crystal  case  theory  remark  result
the reaction AlH(N(CH3)3)* → Al(N(CH3)3)* + H* on Al/Ni-terminated NiAl(110)  -  rev-vdW-DF2  -  Al-H distance in the transition state (breaking bond) 2.52 Å; magnitude of the transition state's imaginary frequency (rigid slab) 422 cm-1; net Bader charge on the adsorbate in the transition state 0.57 e; zero-point correction to the forward barrier -0.05 eV
thermal ALD of RhSi on Si-terminated MnP-type RhSi(011) (axes b < a < c) from RhCl3, then SiH4, then H2  doses: 10 Pa for 2 s then 100 Pa for 10 s then 100 Pa for 10 s, with 5 s purges  a mean-field microkinetic model on rev-vdW-DF2 (worse than guessing on published processes)  this model missed its lab check; growth from the precursor alone may be false; some by-products' volatility is assumed; saturation is unsure, as dense layers rebuild the surface; by-products leave only because the model's crowding weakens their binding; self-limited growth, off the film's composition; growth may be false, as a reactant would probably just condense  net Rh growth per cycle (100 °C) 2.3 atoms/nm²; net Si growth per cycle (100 °C) 1.0 atoms/nm²
a 2-atom Sb cluster on bare NiSi(010), in the setting Pnma, whose b is the shortest axis  lowest form found, including any reaction with the surface  RPBE  the same calculation in r2SCAN+rVV10 missed its lab check; may include a change of the surface itself; it reacts with the surface, and a lower structure may well be missing; the thin slab distorts; the surface is metastable, as it has a lower form  binding energy per atom against isolated adatoms (positive if bound) 0.05 eV; binding energy per atom against free atoms (positive if bound) 3.19 eV
bare Si-Co-Si-terminated CoSi<sub>2</sub>(111) surface  reaction Hf(NMe2)4 → Hf(NMe2)3* + NMe2* (Hf(NMe2)4 = tetrakis(dimethylamido)hafnium), supercell area 1.10 nm², p<sub>gas</sub> = 10 Pa  transition-state theory on optB88-vdW//r2SCAN+rVV10  r2SCAN+rVV10 missed its lab check on sticking probabilities; crowded by its periodic images; the product can fall back, so it assumes a further step that takes 1 s  log10 of the net rate per site in s⁻¹, ignoring competing reactions (150 °C) -3.4; log10 of the net rate per site in s⁻¹, ignoring competing reactions (250 °C) -2.7; log10 of the net rate per site in s⁻¹, ignoring competing reactions (350 °C) -2.3; log10 of the net rate per site in s⁻¹, ignoring competing reactions (450 °C) -2.8